formula, symmetry, system, functional, remark, effective mass of electrons [m_e], experiment
cubic double perovskite strontium aluminum niobate, -, uniaxial strain ∥ [111]: +1.2%, GLLB-SC, doubtful: the result may have an error that comes from the set-up or the analysis, 1.18, -
alpha-tungsten(VI) oxide, P4/ncc, uniaxial strain ∥ [100]: +1.2%, DFT (PBEsol), doubtful, 0.24, "unstrained WO3 (P21/c): electron mass = 0.9 m_e (298 K, approximate value)"
In2AlPAs2, Pm, -, DFT (PBEsol), -, 0.04, -
Rb2GeBr2I2, I4/mmm, +1% biaxial strain in the (001) plane, hybrid DFT (HSE06), -, 0.22, -